DFT results

Within DFT (PBEsol), the (11-20) facet of trigonal C4MoSi3 in P3m1, trigonal (4.6 Å slab) is found to have an electron affinity of 5.0 eV.

As measured, BeO (P63mc) has an electron affinity of 1.5 eV. The (10-10) facet of alpha-beryllium monoxide (18.7 Å slab) was studied in DFT (r2SCAN), where its electron affinity equals 0.9 eV.

Experimentally, BN (cubic, F-43m) has an electron affinity of -0.3 eV. A 2D sheet of hexagonal boron nitride (BN) in P-6m2, hexagonal (2 monolayers) was studied in vdW-DF-cx (remark: doubtful), where its electron affinity equals 1.8 eV.

Within DFT (PBEsol), the (11-20) surface of SnSi2Ge3 in P3m1 (4.1 Å film, hydrogen-capped) is found to have an electron affinity of 3.0 eV.

A sheet of In5GaTe2Se4 in Cm (1 layer) was studied in DFT-LDA (remark: doubtful), where its electron affinity equals 4.6 eV.

A (11-20) slab of ordered Ga0.6Al0.4Sb (≈9-Å-thick layer, film plane {110} in the underlying cubic frame, outermost Sb exchanged for Bi) was studied in PW91, where its electron affinity equals 3.5 eV.

Within DFT (PBEsol), the (11-20) facet of hexagonal CIn2O in P-6m2, hexagonal (3.9 Å slab) is found to have an electron affinity of 4.6 eV.

In experiments on SnSe2 (P-3m1), the electron affinity is 5.18 eV (n-type). Within r2SCAN+rVV10, a 2D sheet of CdI2-type stannic selenide (3 monolayers) is found to have an electron affinity of 5.3 eV.

Within revPBE+D3(BJ), the (11-20) facet of trigonal magnesium germanium nitride (MgGeN2) in P3m1, trigonal (8.0 Å slab) is found to have an electron affinity of 3.6 eV.

The (11-20) facet of rhombohedral ordered Ga0.5Al0.5Sb in R3m, rhombohedral (4.4 Å slab) was studied in DFT (r2SCAN), where its electron affinity equals 3.8 eV.

When TiO2 (rutile, P42/mnm) is measured, the electron affinity is 3.9 eV (approximate). The (100) surface of rutile TiO2 in P42/mnm (6.9 Å film) was studied in DFT (r2SCAN), where its electron affinity equals 5.6 eV.

The (010) facet of orthorhombic AsGaIn2Sb2 in Imm2, orthorhombic (20.2 Å slab) was studied in hybrid DFT (HSE06), where its electron affinity equals 4.5 eV.

Within DFT (PBE), the (100) facet of monoclinic InN6Sc5 in C2/m, monoclinic (14.4 Å slab) is found to have an electron affinity of 3.3 eV.

The (0001) facet of phenacite-type trigermanium tetranitride (4.6 Å slab) was studied in HSE06@PBE, where its electron affinity equals 5.4 eV.

Measurements on CdTe (cubic, F-43m) find an electron affinity of 4.28 eV. The (10-10) surface of wurtzite CdTe in P63mc (12.1 Å film) was studied in DFT (PBEsol), where its electron affinity equals 4.1 eV.

The (100) surface of Ga2AlP3 in I-4m2 (5.8 Å film) was studied in HSE06@PBE, where its electron affinity equals 4.9 eV.

The (11-20) facet of rhombohedral ordered Sn0.25Si0.75 in R3m, rhombohedral (8.1-Å-thick slab passivated with hydrogen) was studied in DFT (PBE), where its electron affinity equals 3.5 eV.

Within DFT (PBE), a 2D sheet of PSe3Sr is found to have an electron affinity of 3.7 eV.

The (11-20) facet of trigonal Al3As2Sb in P3m1, trigonal (8.3 Å slab) was studied in vdW-DF2, where its electron affinity equals 4.1 eV.

Within HSE06@PBE, the (010) surface of TlGaAlP3 in Imm2 (8.0 Å film) is found to have an electron affinity of 3.8 eV.

When GaSe (phase not stated) is measured, the electron affinity is 3.35 eV. A 2D sheet of ε-gallium monoselenide (4 monolayers) was studied in HSE06@PBE, where its electron affinity equals 3.8 eV.

The (10-10) facet of 2H-aluminum monophosphide (6.6 Å slab) was studied in DFT-LDA, where its electron affinity equals 4.2 eV.

Within HSE06@PBE, a (110) slab of gallium monophosphide (GaP) (thickness of about 10 Å, with substitution of the outermost P by As) is found to have an electron affinity of 4.0 eV.

Experiment gives CdGeP2 (chalcopyrite, I-42d) an electron affinity of 3.98 eV. The (110) surface of chalcopyrite CdGeP2 in I-42d (10.1 Å film) was studied in HSE06@PBE, where its electron affinity equals 4.2 eV.